Formula	Space group	Method	Distance to the next valence band [eV]
AsSeI	No. 14	r2SCAN+rVV10	0.15
KNa₃Pa₄O₁₂	No. 204	DFT (r2SCAN)	0.00
SbS₈Cl₃	No. 2	r2SCAN+rVV10	0.29
C10H4O2S2	P21/c	r2SCAN+rVV10	0.00
CaPb2S3	Immm	r2SCAN+rVV10	0.79
Rb2Pt(H2O2)(CN)4	C2/c	DFT (r2SCAN)	1.62
C₇H₁₀O₅	No. 1	r2SCAN+rVV10	0.43
NaCd₂AlO₄	No. 121	DFT (r2SCAN)	0.20
C₇H₆ClN₅	No. 14	r2SCAN+rVV10	0.00
LaCuTe₂	No. 10	r2SCAN+rVV10	0.00
RbLiZrS₃	No. 63	DFT (r2SCAN)	0.04
SrAuScS₃	No. 62	DFT (r2SCAN)	0.00